transition-state theory on optB88-vdW//r2SCAN+rVV10 gives H2O adsorbed on a full inhibitor layer of acetic acid (bound by AcOH + OH* → C2H3O2* + H2O; 6.7 per nm²) on amorphous HfO2 with 6.7 OH per 100 Å² of surface (10 Pa gas pressure, 1.19 nm² cell) (remark: r2SCAN+rVV10 missed its lab check on layers' densities and losses; one patch of a glass that a learned potential made) a log10 of the equilibrium fractional coverage by the intact molecule, ignoring reactions (250 °C) of -6.4.